| formula | symmetry | case | theory | remark | result |
|---|---|---|---|---|---|
| elementary step O3* → O2* + O* on the Ru(10-15) surface precovered by 2.4 Me-amd nm⁻² | - | 1.69 nm² cell, Me-amd: N,N'-dimethylacetamidinate | RPBE//rev-vdW-DF2 | no saddle, as the path falls straight to the products; a reactant or product has no intact minimum | peak energy of the proposed reaction pathway with respect to the gaseous reactant -2.01 eV |
| As dangling bond (backed by one As, one Ga and one In) with added S near the interface of Al2O3 on As-terminated In0.5Ga0.5As(001) | - | interface 1 (Al2O3 on the upper As-terminated In0.5Ga0.5As(001) face), 0.9 Å into the In0.5Ga0.5As | HISS | one site in one model; the site was built around H, so may be tight; a lower structure may be missing; the passivant also bonds to other atoms; not checked against measurements | passivation reaction energy (negative if exothermic) exchanging atoms with orthorhombic S8 (Fermi level at mid-gap of In0.5Ga0.5As) -1.09 eV; passivation reaction energy (negative if exothermic) from H2S, releasing H2 (Fermi level at mid-gap of In0.5Ga0.5As) -0.60 eV |
| monoclinic HfO2 | P21/c | Ti on Hf's site next to Zr on Hf's site, charge 0, atom: O with 1 Ti at 1.92 Å, 1 Zr at 2.09 Å and 1 Hf at 2.16 Å, 1.9 Å from the defect | PBEsol ΔSCF on r²SCAN geometries | such values missed their lab check | O 1s core-level shift relative to the same site in the perfect crystal -0.05 eV; O 1s XPS chemical shift vs. the mean of all oxygen sites in the defect-free crystal -0.28 eV |
| H3PO4-induced splitting of Hf(OH)3-OHf(OH)3 (HfO2 model cluster) at its Hf–O bond under aqueous conditions | - | 1 M etchant, 6 more waters treated explicitly, bond from the metal to the incoming group forms first | LC-ωPBE-D3(BJ)/SMD//B3LYP-D4 | this method missed its lab check; includes the metal's uptake of water; the metal may hold too few waters; forms with a further bridge, which can be much lower, were left out | Gibbs energy change ΔG for forming the prereaction complex from the separated reactants at 25 °C -147.5 kJ mol⁻¹; Gibbs free energy of the first transition state (Hf-O bond formation) relative to the separated reactants at 25 °C -109.4 kJ mol⁻¹; relative Gibbs energy ΔG of the intermediate (bond uncleaved, incoming non-water group bound to the metal, 25 °C, separated reactants as zero) -170.9 kJ mol⁻¹; relative Gibbs energy of the post-reaction complex (25 °C, separated reactants as zero) -159.8 kJ mol⁻¹ |
| Ta–N bond breaking by HF2⁻(aq) in the TaO(OH)2-NHTaO(OH)2 cluster model of an oxidized Ta nitride surface | - | 1 M etchant, 3 more waters treated explicitly, bond from the metal to the incoming group forms first | ωB97M-V/C-PCM//B3LYP-D4 | this method missed its lab check; the change with temperature is unreliable; the metal has fewer neighbors than in many solids, so may react far more easily than its film; the metal may hold too few waters; ωB97M-V's barriers on metals are below measured ones; forms with a further bridge, which can be much lower, were left out | per-bond log10 TST rate (rate in s⁻¹) for 1 M etchant at T = 80 °C 5.3 |
| zircon (ZrSiO4) | - | complex of Zr-site La and O-site N (LaZr–NO), charge +1, spin 1/2, about C1 symmetry, nucleus: Zr with 7 O at 2.04 to 2.50 Å and 1 N at 2.26 Å, 2.26 Å from the atom with the most spin | PBEsol on HSE06 geometries | a lower, rearranged state exists; the isotropic part is numerically unsure by about 3 MHz; the isotropic part lacks core polarization | a_iso(⁹¹Zr) 8.06 MHz |
| Gd-substituted polar orthorhombic HfO2 with Gd on 6.25% of cation sites and 1.56% of the O sites vacant to compensate it | - | (111) film, +3% epitaxial strain, one Hf30Gd2O63 SQS supercell | r²SCAN+rVV10 | - | mean bond length of gadolinium atoms 2.318 Å |
| Os | P6_3/mmc | Mn substituting for Os at the I2 intrinsic stacking fault on (0001) | r2SCAN | - | μ(Mn) at the nearest site to the fault plane 3.17 μ_B; magnetic moment of the manganese atom at a site remote from the fault plane 2.77 μ_B |